Simulation summary

Si36N22C28H54 model of a-SiCN:H at 39 at% H, reaction Si-C + H2O → Si-OH + H-C of one molecule with one Si-C bond, a single 1.92 Å bond, picked for its low TS energy, between the attacked Si (bound to 2 N, 2 C) and the leaving C (bound to 1 H, 3 Si, angles to the bond 93°, 102°, 146°) by transition-state theory on r2SCAN+rVV10 (remark: not checked against measurements; the glass is a bond-switching model; no tunnelling or back reaction) => log10 of the frequency factor in s⁻¹ at 900 °C, zero-point term included 10.4
Si46N32C26H28 model of a-SiCN:H at 21 at% H, reaction Si-H + HF → Si-F + H2 of one molecule with one Si-H bond, at one 1.49 Å bond picked as typical, with the attacked Si bonded to H at 1.49, N at 1.81, C at 1.94 and C at 2.13 Å, and the leaving H to 1 Si by transition-state theory on r2SCAN+rVV10 (remark: not checked against measurements; the glass is a bond-switching model; no tunnelling or back reaction) => log10 of the frequency factor in s⁻¹ at 25 °C, zero-point term included 13.4, log10 of the frequency factor in s⁻¹ at 400 °C, zero-point term included 13.3, log10 of the frequency factor in s⁻¹ at 900 °C, zero-point term included 13.2
glassy SiO2, reaction Si-O + H2 → Si-H + H-O of one molecule with one Si-O bond, representative scissile bond of 1.63 Å, attacked Si center 4-fold coordinated by O, departing O 2-fold by Si with a bond angle of 128° by transition-state theory on r2SCAN+rVV10 (remark: not checked against measurements; a learned potential made the glass; no tunnelling or back reaction) => log10 of the frequency factor in s⁻¹ at 25 °C, zero-point term included 9.0, log₁₀ of the elementary-step rate constant in s⁻¹ once the molecule has reached the bond, at 400 °C -10.8, log₁₀ of the pseudo-first-order rate constant per bond in s⁻¹, in equilibrium with gas at 1 bar and 400 °C -12.8, log10 of the frequency factor in s⁻¹ at 400 °C, zero-point term included 9.0, log₁₀ of the elementary-step rate constant in s⁻¹ once the molecule has reached the bond, at 900 °C -2.5, log₁₀ of the pseudo-first-order rate constant per bond in s⁻¹, in equilibrium with gas at 1 bar and 900 °C -4.6
borosilicate glass with four B to 15 Si (modelled as Si30B8O72), reaction B-O + HF → B-F + H-O of one molecule with one B-O bond, at one 1.38 Å bond picked for a low product, with the attacked B bonded to 3 O, and the leaving O to 2 B at an angle of 130° to the bond by transition-state theory on r2SCAN+rVV10 (remark: not checked against measurements; the glass is a bond-switching model; no tunnelling or back reaction) => log10 of the frequency factor in s⁻¹ at 900 °C, zero-point term included 12.7
a-SiC:H (42 at.% H, Si40C44H60), reaction Si-C + H2O → Si-OH + H-C of one molecule with one Si-C bond, site: one bond selected for low TS energy, length: 1.9 Å, attacked Si neighbours: 4 C, leaving C neighbours: 4 Si, angles to the bond at C: 86°, 121°, 122° by transition-state theory on r2SCAN+rVV10 (remark: not checked against measurements; the glass is a bond-switching model; no tunnelling or back reaction) => log10 of the frequency factor in s⁻¹ at 25 °C, zero-point term included 14.1, log₁₀ of the elementary-step rate constant in s⁻¹ once the molecule has reached the bond, at 400 °C 2.3, log₁₀ of the pseudo-first-order rate constant per bond in s⁻¹, in equilibrium with gas at 1 bar and 400 °C -2.8, log10 of the frequency factor in s⁻¹ at 400 °C, zero-point term included 12.8, log₁₀ of the elementary-step rate constant in s⁻¹ once the molecule has reached the bond, at 900 °C 6.4, log₁₀ of the pseudo-first-order rate constant per bond in s⁻¹, in equilibrium with gas at 1 bar and 900 °C 0.8
CH2-bridged OSG (SiCOH) with CH2 at 25% of the bridging sites (modeled as Si32C16O48H32), reaction Si-O + HBr → Si-Br + H-O of one molecule with one Si-O bond, representative scissile bond of 1.62 Å, attacked Si center 4-fold coordinated by O, departing O 2-fold by Si with a bond angle of 136° by transition-state theory on r2SCAN+rVV10 (remark: not checked against measurements; the glass is a bond-switching model; the attacked bond doesn't fully break; no tunnelling or back reaction) => log10 of the frequency factor in s⁻¹ at 900 °C, zero-point term included 12.4
OSG (SiCOH) with one methyl group per Si atom (modeled as Si22C22O33H66), reaction Si-O + H2 → Si-H + H-O of one molecule with one Si-O bond, single site chosen for a low-energy transition state: bond length 1.63 Å, Si under attack with 3 O and 1 C neighbors, departing O with 2 Si neighbors and a bond angle of 132° by transition-state theory on r2SCAN+rVV10 (remark: not checked against measurements; the glass is a bond-switching model; no tunnelling or back reaction) => log10 of the frequency factor in s⁻¹ at 25 °C, zero-point term included 9.5, log₁₀ of the elementary-step rate constant in s⁻¹ once the molecule has reached the bond, at 400 °C -9.6, log₁₀ of the pseudo-first-order rate constant per bond in s⁻¹, in equilibrium with gas at 1 bar and 400 °C -12.0, log10 of the frequency factor in s⁻¹ at 400 °C, zero-point term included 9.5, log₁₀ of the elementary-step rate constant in s⁻¹ once the molecule has reached the bond, at 900 °C -1.6, log₁₀ of the pseudo-first-order rate constant per bond in s⁻¹, in equilibrium with gas at 1 bar and 900 °C -4.0
organosilicate glass (SiCOH) with two methyl groups to three Si (modelled as Si27C18O45H54), reaction Si-O + H2 → Si-H + H-O of one molecule with one Si-O bond, at one 1.64 Å bond picked as typical, with the attacked Si bonded to 3 O and 1 C, and the leaving O to 2 Si at an angle of 134° to the bond by transition-state theory on r2SCAN+rVV10 (remark: not checked against measurements; the glass is a bond-switching model; no tunnelling or back reaction) => log10 of the frequency factor in s⁻¹ at 25 °C, zero-point term included 10.1, log₁₀ of the elementary-step rate constant in s⁻¹ once the molecule has reached the bond, at 400 °C -10.8, log₁₀ of the pseudo-first-order rate constant per bond in s⁻¹, in equilibrium with gas at 1 bar and 400 °C -14.4, log10 of the frequency factor in s⁻¹ at 400 °C, zero-point term included 10.2, log₁₀ of the elementary-step rate constant in s⁻¹ once the molecule has reached the bond, at 900 °C -2.0, log₁₀ of the pseudo-first-order rate constant per bond in s⁻¹, in equilibrium with gas at 1 bar and 900 °C -5.5
borophosphosilicate glass (BPSG) with 3 B and 2 P atoms per 14 Si atoms (Si28B6P4O75 cell), reaction P-O + H2 → P-H + H-O of one molecule with one P-O bond, for cleavage of one typical 1.56 Å bond between the P under attack (bound to 4 O) and the departing O (bound to 1 P and 1 Si, bond angle 147°) by transition-state theory on r2SCAN+rVV10 (remark: not checked against measurements; the glass is a bond-switching model; the highest of 2 saddles; the H passes by way of another atom; a higher saddle may lie on the way; no tunnelling or back reaction) => log10 of the frequency factor in s⁻¹ at 25 °C, zero-point term included 8.8, log₁₀ of the elementary-step rate constant in s⁻¹ once the molecule has reached the bond, at 400 °C -8.4, log₁₀ of the pseudo-first-order rate constant per bond in s⁻¹, in equilibrium with gas at 1 bar and 400 °C -10.6, log10 of the frequency factor in s⁻¹ at 400 °C, zero-point term included 8.9, log₁₀ of the elementary-step rate constant in s⁻¹ once the molecule has reached the bond, at 900 °C -1.2, log₁₀ of the pseudo-first-order rate constant per bond in s⁻¹, in equilibrium with gas at 1 bar and 900 °C -3.4
amorphous SiOCN with 11 at.% H (Si40O40N18C10H14 model), reaction Si-C + HF → Si-F + H-C of one molecule with one Si-C bond, at one 1.84 Å bond picked for a low transition state, with the attacked Si bonded to 2 O, 1 N and 1 C, and the leaving C to 4 Si at angles of 96°, 103° and 119° to the bond by transition-state theory on r2SCAN+rVV10 (remark: not checked against measurements; the glass is a bond-switching model; other bonds change too; the highest of 2 saddles; the H passes by way of another atom; a higher saddle may lie on the way; no tunnelling or back reaction) => log10 of the frequency factor in s⁻¹ at 25 °C, zero-point term included 11.7, log₁₀ of the elementary-step rate constant in s⁻¹ once the molecule has reached the bond, at 400 °C 1.5, log₁₀ of the pseudo-first-order rate constant per bond in s⁻¹, in equilibrium with gas at 1 bar and 400 °C -1.2, log10 of the frequency factor in s⁻¹ at 400 °C, zero-point term included 11.6, log₁₀ of the elementary-step rate constant in s⁻¹ once the molecule has reached the bond, at 900 °C 5.7, log₁₀ of the pseudo-first-order rate constant per bond in s⁻¹, in equilibrium with gas at 1 bar and 900 °C 1.7
Si32P4O74 model of phosphosilicate glass with one phosphorus atom per eight silicon atoms, reaction P-O + HCl → P-Cl + H-O of one molecule with one P-O bond, for one 1.58 Å P–O bond chosen for a low-energy transition state, attacked P bonded to 4 O, leaving O bonded to 1 P and 1 Si with a bond angle of 137° by transition-state theory on r2SCAN+rVV10 (remark: not checked against measurements; the glass is a bond-switching model; other bonds change too; the highest of 2 saddles; no tunnelling or back reaction) => log10 of the frequency factor in s⁻¹ at 25 °C, zero-point term included 11.5, log₁₀ of the elementary-step rate constant in s⁻¹ once the molecule has reached the bond, at 400 °C 1.0, log₁₀ of the pseudo-first-order rate constant per bond in s⁻¹, in equilibrium with gas at 1 bar and 400 °C -4.9, log10 of the frequency factor in s⁻¹ at 400 °C, zero-point term included 11.9, log₁₀ of the elementary-step rate constant in s⁻¹ once the molecule has reached the bond, at 900 °C 5.8, log₁₀ of the pseudo-first-order rate constant per bond in s⁻¹, in equilibrium with gas at 1 bar and 900 °C -0.6
amorphous silicon nitride with 20 at.% incorporated H (SiN:H, simulated as Si44N62H26), reaction Si-N + H2S → Si-SH + H-N of one molecule with one Si-N bond, at a typical 1.75 Å bond making Si–N–Si angles of 112° and 124°, target Si bonded to 4 N, leaving N to 3 Si by transition-state theory on r2SCAN+rVV10 (remark: not checked against measurements; the glass is a bond-switching model; other bonds change too; the attacked bond doesn't fully break; no tunnelling or back reaction) => log10 of the frequency factor in s⁻¹ at 25 °C, zero-point term included 13.9, log₁₀ of the elementary-step rate constant in s⁻¹ once the molecule has reached the bond, at 400 °C -25.1, log₁₀ of the pseudo-first-order rate constant per bond in s⁻¹, in equilibrium with gas at 1 bar and 400 °C -40.9, log10 of the frequency factor in s⁻¹ at 400 °C, zero-point term included 13.2, log₁₀ of the elementary-step rate constant in s⁻¹ once the molecule has reached the bond, at 900 °C -9.0, log₁₀ of the pseudo-first-order rate constant per bond in s⁻¹, in equilibrium with gas at 1 bar and 900 °C -21.6